Simulation summary

According to DFT (PBEsol), a Co_Fe center in tetragonal IrFeO4 [I4_1md] (1 in every 4 substituted) has a DOS near EF (about ±0.4 eV) of 0.527 states/eV per atom, a spin polarisation of the electronic states near the Fermi level of -1.97 %, a M_tot per cell of 1.208 μB and a largest on-site spin moment of 1.080 μB.

At the DFT (PBEsol) level, a Ga_Al center in rhombohedral AlZn8Mg3 [R3m] (1 in every 4 substituted) (remark: doubtful) shows a DOS near EF (about ±0.4 eV) of 0.271 states/eV per atom.

According to AM05, monoclinic AgCu15Sr4As8 [Cm] has a DOS near EF (about ±0.4 eV) of 0.256 states/eV per atom.

According to HSE06 hybrid DFT, an As_Si center (site 4 of 4) in monoclinic CuNiLa2Si4 [C2] (1 in every 16 substituted) has a DOS near EF (about ±0.4 eV) of 0.229 states/eV per atom.

At the r2SCAN meta-GGA level, a v_Sc^0 center (11-fold site) in hexagonal CuSc6Te2 [P-62m] (27 atoms per supercell) shows a DOS near EF (about ±0.4 eV) of 1.056 states/eV per atom.

At the r²SCAN+SOC level, a v_Au^0 center (9-fold site) in hexagonal Au4Mg6Sr [P-6m2] (33 atoms per supercell) shows a DOS near EF (about ±0.4 eV) of 0.403 states/eV per atom.

At the DFT (PBEsol) level, a Li_Au center (site 1 of 3) in orthorhombic Sn3Au4Ba2Sb [C222] (1 in every 12 substituted) shows a DOS near EF (about ±0.4 eV) of 0.444 states/eV per atom.

At the HSE03 level, an Ag_Pt center in tetragonal PtLa4 [I4/m] (1 in every 5 substituted) shows a DOS near EF (about ±0.4 eV) of 1.149 states/eV per atom.

According to DFT (PBEsol), a v_Pd^0 center (4-fold site) in orthorhombic Pd2RbF5 [Imma] (32 atoms per supercell) has a DOS near EF (about ±0.4 eV) of 0.358 states/eV per atom.

At the r²SCAN+rVV10 level, a Mn_Co center (next to 9 Co and 3 Ir) in hexagonal Co5Ir [P-62m] (1 in every 30 substituted) shows a DOS near EF (about ±0.4 eV) of 0.838 states/eV per atom, a spin polarisation of the electronic states near the Fermi level of -60.24 %, a M_tot per cell of 60.45 μB and a largest on-site spin moment of 3.451 μB.

According to DFT (PBEsol), a neutral Pd interstitial in IrPd3Ni4Si8 [Cm] (32-atom cell) has a DOS near EF (about ±0.4 eV) of 0.284 states/eV per atom.

At the HSE06 hybrid DFT level, a Zn_Sc center in trigonal PdScY [P31m] (1 in every 9 substituted) shows a DOS near EF (about ±0.4 eV) of 0.760 states/eV per atom.

According to HISS, a Mg_Zn center in cubic In7Zn [Fm-3m] (1 in every 4 substituted) (remark: doubtful) has a DOS near EF (about ±0.4 eV) of 0.465 states/eV per atom.

According to BEEF-vdW, monoclinic CuCoAc2O6 [C2/m] has a DOS near EF (about ±0.4 eV) of 0.602 states/eV per atom, a spin polarisation of the electronic states near the Fermi level of -60.49 % and a largest on-site spin moment of 0.969 μB.

At the DFT (PBEsol) level, a neutral Rh vacancy in Sr2Rh3Sn [R-3m] (24-atom cell) shows a DOS near EF (about ±0.4 eV) of 0.632 states/eV per atom.

According to HSE06 hybrid DFT, a neutral Y vacancy (20-fold site) in YAgAl2 [C2/m] (36-atom cell) has a DOS near EF (about ±0.4 eV) of 0.452 states/eV per atom.

At the DFT (PBEsol) level, Hf substituting for Cr in Ta2CrC3 [P-3m1] (1 in 8) (remark: doubtful: two programs disagree under PBEsol) shows a DOS near EF (about ±0.4 eV) of 0.435 states/eV per atom and a M_tot per cell of 11.42 μB.

At the HSE06 hybrid DFT level, a v_Rh^0 center (site 3 of 5) in tetragonal AlCuRh14 [P4/mmm] (32 atoms per supercell) shows a DOS near EF (about ±0.4 eV) of 0.847 states/eV per atom.

According to r2SCAN meta-GGA, a Fe_Ni center (next to 4 Ni and 8 Pt) in monoclinic Ni3Pt4Hf [C2/m] (1 in every 12 substituted) has a DOS near EF (about ±0.4 eV) of 0.707 states/eV per atom, a spin polarisation of the electronic states near the Fermi level of -41.56 %, a M_tot per cell of 13.73 μB and a largest on-site spin moment of 3.466 μB.

According to HSE06 hybrid DFT, Y5Rh2Ag [Fmmm] has a DOS near EF (about ±0.4 eV) of 0.710 states/eV per atom.

At the DFT (PBEsol) level, tetragonal Sn2IrRhBa [P4/nmm] shows a DOS near EF (about ±0.4 eV) of 0.667 states/eV per atom.

At the optPBE-vdW level, triclinic Sn2CuAu [P-1] shows a DOS near EF (about ±0.4 eV) of 0.368 states/eV per atom.

According to r²SCAN+rVV10, BaCaMn2O5 [P4/mmm] (remark: not the ground state) has a DOS near EF (about ±0.4 eV) of 0.172 states/eV per atom, a spin polarisation of the electronic states near the Fermi level of 99.29 % and a largest on-site spin moment of 3.452 μB.

At the HSE06 hybrid DFT level, a Ni_Cu center (next to 1 Co, 1 Cu and 6 Sn) in trigonal Sn6Cu3Au2Co [P3m1] (1 in every 9 substituted) shows a DOS near EF (about ±0.4 eV) of 0.336 states/eV per atom.

According to DFT (PBEsol), a Mo_Ag^0 center (site 1 of 2) in monoclinic AlAg2PtMo12 [P2/m] (32 atoms per supercell) has a DOS near EF (about ±0.4 eV) of 0.713 states/eV per atom.

At the r2SCAN meta-GGA level, a v_C^0 center (site 2 of 5) in rhombohedral WTaTi3C5 [R3m] (40 atoms per supercell) shows a DOS near EF (about ±0.4 eV) of 0.286 states/eV per atom.

According to DFT (PBEsol), tetragonal Ni4Fe5Mn [P4/mmm] has a DOS near EF (about ±0.4 eV) of 1.061 states/eV per atom, a spin polarisation of the electronic states near the Fermi level of 5.74 % and a largest on-site spin moment of 2.471 μB.

At the optB88-vdW level, tetragonal AlWTa2 [P4/mmm] shows a DOS near EF (about ±0.4 eV) of 0.613 states/eV per atom.

According to DFT (PBEsol), cubic VLiRb2F6 [Fm-3m] (remark: doubtful: the average over energy may be far from the value at the Fermi level itself, and can even change the other way) has a DOS near EF (about ±0.4 eV) of 0.418 states/eV per atom.

According to v2-sregTM, a neutral La vacancy in rock-salt LaSb [Fm-3m] (32-atom cell) has a DOS near EF (about ±0.4 eV) of 0.426 states/eV per atom.

According to HSE06 hybrid DFT, orthorhombic Ga2Zn3Ge3N8 [Cmm2] has a DOS near EF (about ±0.4 eV) of 0.004 states/eV per atom.

At the HISS level, PdNi5 [P-3m1] (remark: doubtful: the cell isn't fully relaxed) shows a DOS near EF (about ±0.4 eV) of 0.376 states/eV per atom, a spin polarisation of the electronic states near the Fermi level of -41.23 % and a largest on-site spin moment of 1.240 μB.